Calculated properties

the PbAs<sub>2</sub>O<sub>6</sub>(11-20) surface in P-31m (10.0 Å thick layer) was studied in GGA-PBE, where its computed min. direct gap equals 2.796 eV.
A (110)-oriented film of InP (thickness ≈ 13 Å, Sb substituted for the outermost P) was studied in GGA-PBE, where its computed min. direct gap equals 0.376 eV.
Within revPBE+D3(BJ), the MgCd<sub>2</sub>ZnS<sub>4</sub>(11-20) surface in P3m1 (4.0 Å thick layer) is found to have a computed min. direct gap of 2.955 eV.
Within GGA-PBEsol, the ordered Hf<sub>0.5</sub>Ti<sub>0.5</sub>O<sub>2</sub>(0 1 0) surface in P2<sub>1</sub>/m (7.7 Å thick layer) is found to have a computed min. direct gap of 3.855 eV.
Within HSEsol, a two-dimensional crystal of ordered WS<sub>1.5</sub>Se<sub>0.5</sub> in P2<sub>1</sub>/m (2-layer-thick film) is found to have a computed min. direct gap of 2.143 eV.
A freestanding sheet of In4TeSSe2 in Cm, monoclinic (2 layers) was studied in PBE+D4, where its computed min. direct gap equals 0.985 eV.
Within HSE06@PBE, the (11-20) surface of Ga2AlPAs2 in P3m1 (7.9 Å film) is found to have a computed min. direct gap of 2.153 eV.
Within GGA-PBE, Cd2HgS2Se in P3m1 (remark: doubtful: the gap is so narrow that the bands may be crossed or inverted) is found to have a computed min. direct gap of 0.134 eV.
Within HSE06 hybrid DFT, WMoSe<sub>2</sub>Te<sub>2</sub> in Pm is found to have a computed min. direct gap of 1.559 eV.
SrCaH4 in Pmc21 was studied in SCAN, where its computed min. direct gap equals 4.265 eV.
ordered Sn<sub>0.5</sub>Si<sub>0.5</sub>O<sub>2</sub> in P-42<sub>1</sub>m was studied in RPBE, where its computed min. direct gap equals 1.603 eV.
Within AM05, the BaSnS<sub>2</sub>(0 1 0) surface in P2<sub>1</sub>/c (11.9 Å thick layer) is found to have a computed min. direct gap of 1.853 eV. Experiment gives bulk BaSnS2 (monoclinic, P21/c) a band gap of 2.4 eV.